Simulation summary

When the net deposition reaction 5MoOCl$_4$(g) + 13SiH$_4$(g) = Mo$_5$Si$_3$(s) + 5SiCl$_4$(g) + 5SiO(g) + 26H$_2$(g) is calculated with RPBE//rev-vdW-DF2 (remark: this method missed its lab check, putting depositions too far uphill), the ΔE$_{elec}$ of reaction is -6.65 eV, the Δ$_r$G at 200 °C, p$_i$ = 1 bar for every gas is -17.06 eV, the Δ$_r$G at 300 °C, p$_i$ = 1 bar for every gas is -19.02 eV and the Δ$_r$G at 400 °C, p$_i$ = 1 bar for every gas is -21.04 eV.

When the reaction Cu(P(CH3)3)Cp(g) + 15/2 N2O(g) → Cu(s) + P(CH3)3(g) + 5 CO(g) + 15/2 N2(g) + 5/2 H2O(g) is calculated with rev-vdW-DF2 (remark: this method missed its lab check, putting depositions too far uphill), the ΔE$_{elec}$ of reaction is -12.86 eV, the Δ$_r$G at 200 °C, p$_i$ = 1 bar for every gas is -19.09 eV, the Δ$_r$G at 300 °C, p$_i$ = 1 bar for every gas is -20.25 eV and the Δ$_r$G at 400 °C, p$_i$ = 1 bar for every gas is -21.41 eV.

We ran rev-vdW-DF2 on deposition of solid W from gaseous WCl$_6$ and HCOOH by WCl$_6$ + 3 HCOOH → W + 3 CO$_2$ + 6 HCl, with all other species gaseous (remark: this method missed its lab check, putting depositions too far uphill) and found that its ΔE$_{elec}$ of reaction is 1.32 eV, its Δ$_r$G at 200 °C, p$_i$ = 1 bar for every gas is -2.40 eV, its Δ$_r$G at 300 °C, p$_i$ = 1 bar for every gas is -3.05 eV and its Δ$_r$G at 400 °C, p$_i$ = 1 bar for every gas is -3.71 eV.

We ran r²SCAN+rVV10//rev-vdW-DF2 on the reaction 31 Ni(Me-amd)2(g) + 12 SiHCl3(g) → Ni31Si12(s) + 62 CH3NC(CH3)NCH2(g) + 19 H2(g) + 36 HCl(g) (Me-amd: N,N'-dimethylacetamidinate) (remark: this method missed its lab check, putting depositions too far uphill) and found that its ΔE$_{elec}$ of reaction is 74.44 eV, its Δ$_r$G at 200 °C, p$_i$ = 1 bar for every gas is 12.89 eV, its Δ$_r$G at 300 °C, p$_i$ = 1 bar for every gas is 2.13 eV and its Δ$_r$G at 400 °C, p$_i$ = 1 bar for every gas is -8.66 eV.

When the reaction MoCp2Cl2(g) + 2 AlH3(N(CH3)3)(g) → Mo(s) + 2 AlCl(g) + 2 N(CH3)3(g) + 5/2 CH2CHCCH(g) + 3 H2(g) is calculated with rev-vdW-DF2 (remark: this method missed its lab check, putting depositions too far uphill), the ΔE$_{elec}$ of reaction is 7.27 eV, the Δ$_r$G at 200 °C, p$_i$ = 1 bar for every gas is 1.81 eV, the Δ$_r$G at 300 °C, p$_i$ = 1 bar for every gas is 0.77 eV and the Δ$_r$G at 400 °C, p$_i$ = 1 bar for every gas is -0.27 eV.

We ran r²SCAN+rVV10//rev-vdW-DF2 on the net deposition reaction 5TiF$_4$(g) + 24SiH$_2$Cl$_2$(g) = Ti$_5$Si$_3$(s) + 5SiF$_4$(g) + 16SiHCl$_3$(g) + 16H$_2$(g) (remark: this method missed its lab check, putting depositions too far uphill) and found that its ΔE$_{elec}$ of reaction is -5.82 eV, its Δ$_r$G at 200 °C, p$_i$ = 1 bar for every gas is -8.36 eV, its Δ$_r$G at 300 °C, p$_i$ = 1 bar for every gas is -8.78 eV and its Δ$_r$G at 400 °C, p$_i$ = 1 bar for every gas is -9.26 eV.

We ran rev-vdW-DF2 on the reaction MoBr4(g) + NH3(g) → MoN(s) + 2 Br2(g) + 3/2 H2(g) (remark: this method missed its lab check, putting depositions too far uphill) and found that its ΔE$_{elec}$ of reaction is 2.29 eV, its Δ$_r$G at 200 °C, p$_i$ = 1 bar for every gas is 1.39 eV, its Δ$_r$G at 300 °C, p$_i$ = 1 bar for every gas is 1.27 eV and its Δ$_r$G at 400 °C, p$_i$ = 1 bar for every gas is 1.15 eV.

We ran r²SCAN+rVV10//rev-vdW-DF2 on the reaction Ru(Me-amd)2(CO)2(g) + 4 H2O(g) → Ru(s) + 4 HCN(g) + 6 CO(g) + 11 H2(g) (Me-amd: N,N'-dimethylacetamidinate) (remark: this method missed its lab check, putting depositions too far uphill) and found that its ΔE$_{elec}$ of reaction is 17.84 eV, its Δ$_r$G at 200 °C, p$_i$ = 1 bar for every gas is 4.70 eV, its Δ$_r$G at 300 °C, p$_i$ = 1 bar for every gas is 2.55 eV and its Δ$_r$G at 400 °C, p$_i$ = 1 bar for every gas is 0.37 eV.

We ran rev-vdW-DF2 on the reaction TiCl4(g) + 4 Si2H6(g) → TiSi2(s) + 2 SiCl2(g) + 4 H2(g) + 4 SiH4(g) (remark: this method missed its lab check, putting depositions too far uphill) and found that its ΔE$_{elec}$ of reaction is 1.88 eV, its Δ$_r$G at 200 °C, p$_i$ = 1 bar for every gas is -1.03 eV, its Δ$_r$G at 300 °C, p$_i$ = 1 bar for every gas is -1.57 eV and its Δ$_r$G at 400 °C, p$_i$ = 1 bar for every gas is -2.10 eV.

We ran rev-vdW-DF2 on the reaction Zr(CH3)2Cp2(g) + 37/6 SiH2Cl2(g) → ZrSi2(s) + CpH(g) + 25/6 SiCl2(g) + 7/2 C2H4(g) + 13/6 H2(g) + 4 HCl(g) (remark: this method missed its lab check, putting depositions too far uphill) and found that its ΔE$_{elec}$ of reaction is 9.89 eV, its Δ$_r$G at 200 °C, p$_i$ = 1 bar for every gas is 4.46 eV, its Δ$_r$G at 300 °C, p$_i$ = 1 bar for every gas is 3.37 eV and its Δ$_r$G at 400 °C, p$_i$ = 1 bar for every gas is 2.30 eV.

We ran r²SCAN+rVV10//rev-vdW-DF2 on the reaction 5/2 Zr(N(CH3)2)4(g) + 2 AlCl3(g) → ZrAl2(s) + 3/2 ZrCl4(g) + 10 CH3NCH2(g) + 5 H2(g) (remark: this method missed its lab check, putting depositions too far uphill) and found that its ΔE$_{elec}$ of reaction is 13.66 eV, its Δ$_r$G at 200 °C, p$_i$ = 1 bar for every gas is 4.11 eV, its Δ$_r$G at 300 °C, p$_i$ = 1 bar for every gas is 2.46 eV and its Δ$_r$G at 400 °C, p$_i$ = 1 bar for every gas is 0.80 eV.

When the reaction Ir(CH2CHCH2)(CO)3(g) + 1/4 N2H4(g) → Ir(s) + 3/2 C2H2(g) + 3 CO(g) + 3/2 H2(g) + 1/4 N2(g) is calculated with r²SCAN+rVV10//rev-vdW-DF2 (remark: this method missed its lab check, putting depositions too far uphill), the ΔE$_{elec}$ of reaction is 5.67 eV, the Δ$_r$G at 200 °C, p$_i$ = 1 bar for every gas is 1.76 eV, the Δ$_r$G at 300 °C, p$_i$ = 1 bar for every gas is 1.07 eV and the Δ$_r$G at 400 °C, p$_i$ = 1 bar for every gas is 0.38 eV.

When the reaction Co(Me-amd)2(g) + 8/3 O3(g) → Co(s) + 4 CO2(g) + 4 HCN(g) + 7 H2(g) (Me-amd: N,N'-dimethylacetamidinate) is calculated with rev-vdW-DF2 (remark: this method missed its lab check, putting depositions too far uphill), the ΔE$_{elec}$ of reaction is -12.77 eV, the Δ$_r$G at 200 °C, p$_i$ = 1 bar for every gas is -21.38 eV, the Δ$_r$G at 300 °C, p$_i$ = 1 bar for every gas is -22.85 eV and the Δ$_r$G at 400 °C, p$_i$ = 1 bar for every gas is -24.32 eV.

When the reaction 1/2 [ScBr3]2(g) + 5/4 Si2H6(g) → ScSi(s) + 3/2 SiBr2(g) + 15/4 H2(g) is calculated with rev-vdW-DF2 (remark: this method missed its lab check, putting depositions too far uphill), the ΔE$_{elec}$ of reaction is 2.93 eV, the Δ$_r$G at 200 °C, p$_i$ = 1 bar for every gas is 0.81 eV, the Δ$_r$G at 300 °C, p$_i$ = 1 bar for every gas is 0.41 eV and the Δ$_r$G at 400 °C, p$_i$ = 1 bar for every gas is 0.01 eV.

When the reaction Cu(hfac)(vtms)(g) + 2 Al(CH3CH(CH2)CH3)3(g) → CuAl2(s) + vtms(g) + 19/8 CH3C(CH2)CH3(g) + 13/2 CH2CCH2(g) + 2 H2O(g) + 6 HF(g) (hfac: hexafluoroacetylacetonate, vtms: vinyltrimethylsilane, SiC5H12) is calculated with RPBE//rev-vdW-DF2 (remark: this method missed its lab check, putting depositions too far uphill), the ΔE$_{elec}$ of reaction is 9.00 eV, the Δ$_r$G at 200 °C, p$_i$ = 1 bar for every gas is -3.57 eV, the Δ$_r$G at 300 °C, p$_i$ = 1 bar for every gas is -5.93 eV and the Δ$_r$G at 400 °C, p$_i$ = 1 bar for every gas is -8.27 eV.

When the reaction Ru(EtCp)2(g) + AlH(CH3)2(g) → RuAl(s) + 14/3 CH3CCH(g) + 5/12 C2H4(g) + 7/6 CH4(g) is calculated with rev-vdW-DF2 (remark: this method missed its lab check, putting depositions too far uphill), the ΔE$_{elec}$ of reaction is 6.37 eV, the Δ$_r$G at 200 °C, p$_i$ = 1 bar for every gas is 2.62 eV, the Δ$_r$G at 300 °C, p$_i$ = 1 bar for every gas is 1.90 eV and the Δ$_r$G at 400 °C, p$_i$ = 1 bar for every gas is 1.19 eV.